[HSE06] Ti adatom on freestanding 1L-MoS2 (2H, biaxial strain ε = +4%) (remark: not checked against measurements): binding energy of the free neutral atom to the sheet (positive if bound) = 2.74 eV